DFT results

We ran r²SCAN shifted to the HSE06 gap on NaPuO(PO4) (C2/c) and found that its absorption threshold for vertical transitions at α = 1 μm⁻¹ is 3.19 eV, its computed optical absorption onset relative to E_g is 0.40 eV, its absorption threshold for vertical transitions at α = 10 μm⁻¹ is 3.33 eV, its direct contribution to the absorption coefficient at 589 nm is 0.00 per μm and its η_max of an ideal 0.5 μm thick solar cell (direct transitions only) is 2.6 %.
When Pd3AuSn (Cmcm) is calculated with r²SCAN, the unscreened Drude plasma frequency ħω_p is 5.06 eV, the lowest unscreened intraband plasma energy over electric-field directions is 4.44 eV, the −ε_1/ε_2 at 633 nm is 0.52, the α_s (opaque sample) is 35 %, the VLT (10 nm film) is 31 % and the hyperbolic spectral bandwidth Δ(ħω) is 0.00 eV.